orthorhombic NiSi in Pnma, arsenic–nitrogen pair, where arsenic replaces silicon and nitrogen is displaced from the center of a vacant nickel site,, isostructural with MnP, 96 sites per supercell, pair at 2.82 Å with a nominal site separation of 2.36 Å, coordination shells sharing no host atoms, 3 silicon and 1 nickel atoms around the nitrogen | DFT-r2SCAN | nearest N–Si separation: 1.79 angstrom | N off-site displacement: 1.05 angstrom